| Formula | System | Functional | Remark | Result |
|---|---|---|---|---|
| Mo(CO)3 on Mo/N-terminated β-Mo2N(001) | - | rev-vdW-DF2 | some starts fell apart, so it may be short-lived | net atoms-in-molecules (AIM) charge of the adsorbate -1.70 e; Δφ on adsorption at 1.08 nm² per adsorbate 0.44 eV; highest adsorbate normal-mode frequency (harmonic approximation) 1593 1/cm |
| NiO(EtCp) adsorbed on Ni(111) | - | rev-vdW-DF2 | - | net atoms-in-molecules (AIM) charge of the adsorbate -0.53 e; Δφ on adsorption at 0.85 nm² per adsorbate -1.06 eV; highest adsorbate normal-mode frequency (harmonic approximation) 3147 1/cm |
| SiPh(OMe)3 adsorbed on Si(100)-(2×1), with one OH and one H on each dimer, and every OH on the same side of the row | coverage 0.42 per nm², intact | r²SCAN+rVV10 | - | net QTAIM charge of the adsorbate 0.06 e; vacuum energy level shift on adsorption -0.45 eV |
| CH3NC adsorbed on Ru/Si-terminated CsCl-type RuSi(110) | - | rev-vdW-DF2 | - | net atoms-in-molecules (AIM) charge of the adsorbate -0.03 e; Δφ on adsorption at 0.97 nm² per adsorbate -1.37 eV; highest adsorbate normal-mode frequency (harmonic approximation) 3010 1/cm |